Computed values

MgZnO2 (Pmc21) with Ce on 3.12% of the Mg sites (6.6×10²⁰ cm⁻³), ordered alloy, periodic array of neutral dopants, at the undoped r2SCAN lattice, no spin-orbit coupling | r2SCAN (remark: not checked against measurements) | Ce d-band center (majority spin, in the conduction band) relative to the valence band maximum 6.04 eV | bottom of the Ce d level in the majority-spin channel of the conduction band, relative to the valence band maximum 5.96 eV | top of the spin-majority Ce d-derived band in the CB, measured from the VBM 6.12 eV | filling fraction of the majority-spin Ce d state in the conduction band 0.0 % | Ce site-projected fraction of the majority-channel Ce d-like CB states 49 %